Simulation summary

crystal, space group, case, functional, remark, result
Al₄Sb₃Se, Pmm2, -, r²SCAN, -, minimum optical phonon frequency ω_min at the Γ point (imaginary modes negative) -30.04 cm^-1
LiTiPtIn, F4̄3m, -, PBEsol, -, static dielectric constant ε_0 30.2
RbK3Na4S4, I4mm, +5.4% shear strain between [100] and [001], r2SCAN+D4, -, calculated lowest direct bandgap 3.092 eV
TaPt₂Se₅Te, Cm, -, r2SCAN+D3(BJ), -, mean separation ⟨d⟩ between selenium and its 3 closest neighbors 2.573 angstrom
Nb5TaC3N3, P3m1, -, r²SCAN, -, density of states within about 0.4 eV of the Fermi energy 0.389 states/eV per atom
HfWRuC, P6̄m2, -, LDA, -, formation enthalpy -0.30 eV per atom
BaIn₂, Imma, +1.5% biaxial strain in the (001) plane, PBEsol, without LO-TO splitting, highest optical phonon frequency at Γ 141 cm^-1
Cu₂CdSiSTe₂Se, Cm, +3.6% shear strain between [100] and [010], evGW0@r2SCAN, -, calculated band gap 0.98 eV
SrCa₂NSb, P4/mmm, -, PET-MAD-S 1.6+D3(BJ) (machine-learned potential), -, volume 24.1 A^3/atom
ordered Sn₀.₅Si₀.₅O₂, P1, -, vdW-DF-C09, -, calculated band gap 3.32 eV
CaMgAu₂, P4/mmm, +3.6% shear strain between [100] and [001], HSE06, without LO-TO splitting, highest optical phonon frequency at Γ 233 cm^-1
YSbO4, I41/a, -, HSE06, -, volume 12.5 A^3/atom